{"formula": "Tl2GaAlTe4", "sg": "I-42m", "xc": "r2SCAN+rVV10", "crystallographic density D_x [g/cm3]": 6.82, "energy relative to competing phases [meV/atom]": 1, "E_coh per atom [eV atom⁻¹]": 3.16}